PBEsol gives MoSi7C8 (R3m) (+1% uniaxial strain along [0001], other dimensions held) a density of states within about 0.4 eV of the Fermi level of 0.123 states/eV per atom, an energy relative to the unstrained cell of 1.730 meV/atom and a uniaxial stress, positive in tension of 5.176 GPa. MACE-MPA-0 (machine-learned potential) gives the Pt-In-Al compound Pt$_{3}$In$_{5}$Al (P3m1) a shear modulus (Hill average) of 24.35 GPa, a Young's modulus (Hill average) of 66.69 GPa, an elastic constant C11 of 120.2 GPa, an elastic constant C12 of 70.55 GPa, an elastic constant C13 of 64.66 GPa and an elastic constant C33 of 124.1 GPa.